Crystal  Case  Method  Remark  Result
ZnSe (F-43m) with Cl on 1.56% of the Se sites (3.4×10²⁰ cm⁻³)  periodic array of neutral dopants, at the undoped r2SCAN lattice, no spin-orbit coupling  LAK on r2SCAN geometries  not checked against measurements  E_F − E_C (undoped host with the same number of electrons in jellium) 0.803 eV
InN (P63mc) with Ge on 2.78% of the In sites (8.9×10²⁰ cm⁻³)  periodic array of neutral dopants, at the undoped r2SCAN lattice, no spin-orbit coupling  TASK on r2SCAN geometries  not checked against measurements  E_F relative to the CB edge 1.541 eV
Sn-doped InAlP2 (P-4m2, 1.4×10²¹ cm⁻³, 12.5% of In sites substituted)  ordered alloy phase, periodic dopants in the neutral charge state, undoped r2SCAN lattice vectors, spin-orbit effects omitted  r2SCAN  not checked against measurements  Fermi level relative to the conduction band minimum in the rigid-band model of the undoped host with the same number of electrons 0.377 eV; rigid-band density of states at the Fermi level of the undoped host at the same electron concentration 7.2e+21 per eV per cm³
Al-doped wurtzite CdSe (P6₃mc) with Al on 1.39% of the Cd sites (2.4×10²⁰ cm⁻³)  periodic dopant array, charge state q = 0, cell fixed to the undoped r2SCAN+rVV10 lattice, no SOC  LAK on r2SCAN geometries  not checked against measurements  E_F − E_C (undoped host with the same number of electrons in jellium) 0.740 eV
β-Ga2O3 (space group C2/m) doped with 6.3×10²⁰ cm⁻³ P substituting for 1.67% of the Ga  periodically repeated neutral dopants, site with 4 O neighbors and point symmetry m, r2SCAN lattice constants of the pristine host, no SOC  LAK on r2SCAN geometries  not checked against measurements  Fermi level relative to the conduction band minimum in the rigid-band model of the undoped host with the same number of electrons 1.192 eV; rigid-band density of states at the Fermi level of the undoped host at the same electron concentration 2e+21 per eV per cm³
MgZnO2 (Pmc21) with H on 6.25% of the O sites (2.6×10²¹ cm⁻³)  ordered alloy, periodic array of neutral dopants, site beside 2 Mg and 2 Zn, at the undoped r2SCAN lattice, site symmetry m, no spin-orbit coupling  r2SCAN  not checked against measurements; another form is close in energy, and other methods may prefer it  Fermi level relative to the conduction band minimum in the rigid-band model of the undoped host with the same number of electrons 1.563 eV; rigid-band density of states at the Fermi level of the undoped host at the same electron concentration 3.4e+21 per eV per cm³
fluorine-doped c-SrTiO3 (Pm-3m) (F on 4.17% of O sites, 2.1×10²¹ F atoms per cm³)  periodic dopants in the neutral charge state, lattice vectors of the r2SCAN-relaxed undoped host, spin-orbit effects omitted  TASK on r2SCAN geometries  not checked against measurements; forms that distort the whole host were lower  E_F − E_C (undoped host with the same number of electrons in jellium) 0.210 eV
CdTe:Cl (F-43m, N_Cl = 4.5×10²⁰ cm⁻³, 3.12% of Te sites)  periodic dopant array, charge state q = 0, cell fixed to the undoped r2SCAN+rVV10 lattice, no SOC  TASK on r2SCAN geometries  not checked against measurements; the Fermi level is uncertain; the sampled k-points may miss some valleys  E_F relative to the CB edge 0.841 eV
InSb:Se (F-43m, N_Se = 9.0×10²⁰ cm⁻³, 6.25% of Sb sites)  periodic dopant array, charge state q = 0, cell fixed to the undoped r2SCAN+rVV10 lattice, no SOC  LAK on r2SCAN geometries  not checked against measurements  Fermi level relative to the conduction band minimum in the rigid-band model of the undoped host with the same number of electrons 0.999 eV; rigid-band density of states at the Fermi level of the undoped host at the same electron concentration 4.1e+21 per eV per cm³
silicon-doped Zn2SnO4 (P4122) (Si on 3.12% of Zn sites, 7.7 × 10²⁰ Si atoms per cm³)  neutral dopant in a periodic supercell, site coordinated by 4 O, undoped r2SCAN lattice parameters, site symmetry 2, without SOC  LAK on r2SCAN geometries  not checked against measurements; another form is close in energy, and other methods may prefer it  E_F relative to the CB edge 1.352 eV
Zn-site-doped InGaZnO4 (R3m, W/(W + Zn) = 4 at.%, N_W = 4.9×10²⁰ cm⁻³)  Ga and Zn separated into different layers, periodic neutral dopants, undoped r2SCAN lattice parameters, site sym. 3m, w/o SOC  LAK on r2SCAN geometries  not checked against measurements  E_F − E_C (undoped host with the same number of electrons in jellium) 1.109 eV
rhenium-doped 2H-MoS2 (P63/mmc) at a doping level of 5.8×10²⁰ atoms/cm³ (3.12% Mo-site substitution)  bulk layered structure, periodically repeated neutral impurities, r2SCAN+rVV10 lattice of the pure host, spin-orbit coupling not included  r2SCAN on r2SCAN+rVV10 geometries  not checked against measurements  Fermi level relative to the conduction band minimum in the rigid-band model of the undoped host with the same number of electrons 0.091 eV; rigid-band density of states at the Fermi level of the undoped host at the same electron concentration 1.3e+22 per eV per cm³
cubic ZnS (F-43m) with I at 1.56% of the S positions and a dopant density of 4.0 × 10²⁰ /cm³  periodic dopants in the neutral charge state, lattice vectors of the r2SCAN-relaxed undoped host, spin-orbit effects omitted  TASK on r2SCAN geometries  not checked against measurements  Fermi level relative to the conduction band minimum in the rigid-band model of the undoped host with the same number of electrons 0.638 eV; rigid-band density of states at the Fermi level of the undoped host at the same electron concentration 1.2e+21 per eV per cm³
Te-substituted GaP (F-43m, P-site dopant fraction 6.25%, dopant concentration 1.5×10²¹ cm⁻³)  periodic dopants in the neutral charge state, lattice vectors of the r2SCAN-relaxed undoped host, spin-orbit effects omitted  LAK on r2SCAN geometries  not checked against measurements; the sampled k-points may miss some valleys  E_F − E_C (undoped host with the same number of electrons in jellium) 0.306 eV
wz-CdS (P6_3mc) with I substituting on 6.25% of the S sites, 1.2×10²¹ cm⁻³  periodic dopant array, charge state q = 0, cell fixed to the undoped r2SCAN+rVV10 lattice, no SOC  TASK on r2SCAN geometries  not checked against measurements  E_F relative to the CB edge 1.176 eV
Se-substituted BAs (F-43m, As-site dopant fraction 3.12%, dopant concentration 1.1×10²¹ cm⁻³)  periodic dopants in the neutral charge state, lattice vectors of the r2SCAN-relaxed undoped host, spin-orbit effects omitted  TASK on r2SCAN geometries  not checked against measurements  Fermi level relative to the conduction band minimum in the rigid-band model of the undoped host with the same number of electrons 0.313 eV; rigid-band density of states at the Fermi level of the undoped host at the same electron concentration 6.2e+21 per eV per cm³
Br-substituted ZnSe (F-43m, Se-site dopant fraction 6.25%, dopant concentration 1.4×10²¹ cm⁻³)  periodic dopants in the neutral charge state, lattice vectors of the r2SCAN-relaxed undoped host, spin-orbit effects omitted  HSE06 on r2SCAN geometries  not checked against measurements; the sampled k-points may miss some valleys  E_F relative to the CB edge 1.461 eV
InAlP2 (P-4m2) with S on 6.25% of the P sites (1.4×10²¹ cm⁻³)  ordered alloy, periodic array of neutral dopants, at the undoped r2SCAN lattice, no spin-orbit coupling  HSE06 on r2SCAN geometries  not checked against measurements  Fermi level relative to the conduction band minimum in the rigid-band model of the undoped host with the same number of electrons 0.415 eV; rigid-band density of states at the Fermi level of the undoped host at the same electron concentration 6.9e+21 per eV per cm³
BAs:Ge (F-43m, N_Ge = 5.7×10²⁰ cm⁻³, 1.56% of B sites)  periodic dopants in the neutral charge state, lattice vectors of the r2SCAN-relaxed undoped host, spin-orbit effects omitted  HSE06 on r2SCAN geometries  not checked against measurements  Fermi level relative to the conduction band minimum in the rigid-band model of the undoped host with the same number of electrons 0.205 eV; rigid-band density of states at the Fermi level of the undoped host at the same electron concentration 4.5e+21 per eV per cm³
heavily vanadium-doped ZnO (P63mc, 6.25% of the zinc replaced, 2.6×10²¹ dopant atoms/cm³)  periodic dopants in the neutral charge state, lattice vectors of the r2SCAN-relaxed undoped host, spin-orbit effects omitted  HSE06 on r2SCAN geometries  not checked against measurements  Fermi level relative to the conduction band minimum in the rigid-band model of the undoped host with the same number of electrons 1.760 eV; rigid-band density of states at the Fermi level of the undoped host at the same electron concentration 3.1e+21 per eV per cm³
GaAlAs2 (P-4m2) with Te on 6.25% of the As sites (1.4×10²¹ cm⁻³)  ordered alloy, periodic array of neutral dopants, at the undoped r2SCAN lattice, no spin-orbit coupling  HSE06 on r2SCAN geometries  not checked against measurements  Fermi level relative to the conduction band minimum in the rigid-band model of the undoped host with the same number of electrons 0.515 eV; rigid-band density of states at the Fermi level of the undoped host at the same electron concentration 7e+21 per eV per cm³
cubic SrTiO3 (Pm-3m) with Sb at 3.7% of the Ti positions and a dopant density of 6.2 × 10²⁰ /cm³  periodic dopants in the neutral charge state, lattice vectors of the r2SCAN-relaxed undoped host, spin-orbit effects omitted  r2SCAN  not checked against measurements; forms that distort the whole host were lower  Fermi level relative to the conduction band minimum in the rigid-band model of the undoped host with the same number of electrons 0.112 eV; rigid-band density of states at the Fermi level of the undoped host at the same electron concentration 9.3e+21 per eV per cm³
substitutionally W-doped MgZnO2 (Pmc21), W_Mg on 3.12% of the Mg sites, 6.6×10²⁰ cm⁻³  ordered (non-random) alloy, ordered array of neutral dopants, undoped-host r2SCAN cell, site point group Cs, SOC off  TASK on r2SCAN geometries  not checked against measurements; another form is close in energy, and other methods may prefer it  Fermi level relative to the conduction band minimum in the rigid-band model of the undoped host with the same number of electrons 0.687 eV; rigid-band density of states at the Fermi level of the undoped host at the same electron concentration 1.6e+21 per eV per cm³
GaSb (F-43m) with Sn on 3.12% of the Ga sites (5.5×10²⁰ cm⁻³)  periodic array of neutral dopants, at the undoped r2SCAN+rVV10 lattice, no spin-orbit coupling  r2SCAN  not checked against measurements; the sampled k-points may miss some valleys  E_F relative to the CB edge 0.514 eV